bilayer of α-In2Se3-type In2S3 (fourfold side down) midway between AbBcA BcCaB and AbBcA CaAbC stacking, stacking listed bottom to top, anions in uppercase by rev-vdW-DF2 (remark: not checked against measurements; rough, as the gap is nearly or fully closed; a layer's own planes slip at some shifts, so it may keep its form only by symmetry; sensitive to the choice of valence shells) -> energy relative to AbBcA BcCaB stacking 23.48 meV per unit cell, interlayer spacing d (between the facing atomic planes) 3.055 Å
dissociative electron attachment to gas-phase TaCl<sub>4</sub>I yielding Cl⁻ and TaCl<sub>3</sub>I by ωB97M-V//ωB97X-D3(BJ) (remark: not checked against measurements) -> thermodynamic threshold energy at 0 K -0.13 eV